Simulation summary

With HSE06, we obtain for CaB2C2 (space group Pbam) a net moment of 0.00 μB per atom. With r2SCAN+rVV10, we obtain for monoclinic InSe (space group C2/m) a volume of 26.6 Å³ per atom. Calculations on NaBa3Hf3O8F3 (space group P4/nmm) (no spin) with r2SCAN+rVV10 yield a density of 7.35 g/cm³ and a cohesive energy of 6.68 eV/atom. With r2SCAN, we obtain for the (10-11) surface of CaAgP (space group P63/mmc) an adsorption energy of whole NH3 in r2SCAN of -0.91 eV.